Simulation summary

1. W3Co3Al2 (space group R32): EAM (force field) shear modulus (Hill average) 56.84 GPa, Young's modulus (Hill average) 154.1 GPa, elastic constant C11 263.0 GPa, elastic constant C12 144.9 GPa, elastic constant C13 139.5 GPa, elastic constant C33 229.2 GPa
2. K<sub>2</sub>TaRuO<sub>6</sub> (space group Fm-3m): PBEsol (remark: not the ground state; doubtful) shear modulus (Hill average) 121.1 GPa, Young's modulus (Hill average) 301.1 GPa, elastic constant C11 428.5 GPa, elastic constant C12 78.46 GPa, elastic constant C44 94.30 GPa, Poisson's ratio (Hill average) 0.243
3. La<sub>3</sub>Ni<sub>2</sub>Ge<sub>2</sub> (space group Immm): PET-OMat-S (machine-learned potential) shear modulus (Hill average) 19.14 GPa, Young's modulus (Hill average) 52.15 GPa, Poisson's ratio (Hill average) 0.362, longitudinal speed of sound in a polycrystal 3.620 km/s, transverse speed of sound in a polycrystal 1.682 km/s, elastic Debye temperature 196.0 K
4. Sc<sub>3</sub>Pd<sub>2</sub>Ag (space group P4/mmm): MACE-MPA-0 (machine-learned potential) shear modulus (Hill average) 30.37 GPa, Young's modulus (Hill average) 81.44 GPa, elastic constant C11 114.9 GPa, elastic constant C12 71.09 GPa, elastic constant C13 69.98 GPa, elastic constant C33 115.2 GPa
5. SrB<sub>2</sub>O<sub>3</sub>F<sub>2</sub> (space group P31m): PBEsol shear modulus (Hill average) 65.28 GPa, Young's modulus (Hill average) 157.1 GPa, elastic constant C11 253.2 GPa, elastic constant C12 66.89 GPa, elastic constant C13 26.36 GPa
6. TaWN<sub>2</sub> (space group Imm2): MACE-MPA-0 (machine-learned potential) shear modulus (Hill average) 146.7 GPa, Young's modulus (Hill average) 391.9 GPa, Poisson's ratio (Hill average) 0.336, longitudinal speed of sound in a polycrystal 6.136 km/s, transverse speed of sound in a polycrystal 3.049 km/s, elastic Debye temperature 467.7 K
7. CsCdCO<sub>3</sub>F (space group P-6m2): PBEsol shear modulus (Hill average) 19.06 GPa, Young's modulus (Hill average) 51.71 GPa, elastic constant C11 90.81 GPa, elastic constant C12 47.62 GPa, elastic constant C13 44.98 GPa
8. PtTeO (space group P4/mmm): PET-OMat-S (machine-learned potential) shear modulus (Hill average) 37.73 GPa, Young's modulus (Hill average) 102.7 GPa, highest zone-centre vibration of the computed cell 301.2 cm⁻¹, Poisson's ratio (Hill average) 0.362, longitudinal speed of sound in a polycrystal 4.051 km/s, transverse speed of sound in a polycrystal 1.886 km/s
9. SnZrBr<sub>6</sub> (space group C2/m): rev-vdW-DF2 shear modulus (Hill average) 9.48 GPa, Young's modulus (Hill average) 24.27 GPa, Poisson's ratio (Hill average) 0.280
10. C<sub>28</sub>F<sub>14</sub>S<sub>2</sub> (space group P-1): rVV10 shear modulus (Hill average) 4.06 GPa, Young's modulus (Hill average) 11.02 GPa, Poisson's ratio (Hill average) 0.357
11. Mg<sub>2</sub>AgGaTe<sub>3</sub>Se (space group Cm): PBEsol shear modulus (Hill average) 14.23 GPa, Young's modulus (Hill average) 38.52 GPa, Poisson's ratio (Hill average) 0.354, longitudinal speed of sound in a polycrystal 3.626 km/s, transverse speed of sound in a polycrystal 1.725 km/s
12. EuNi4Sb2 (space group I4/mcm): MACE-MPA-0 (machine-learned potential) shear modulus (Hill average) 35.31 GPa, Young's modulus (Hill average) 95.12 GPa, energy relative to the R-3m structure -60.63 meV/atom, Poisson's ratio (Hill average) 0.347, longitudinal speed of sound in a polycrystal 4.150 km/s, transverse speed of sound in a polycrystal 2.010 km/s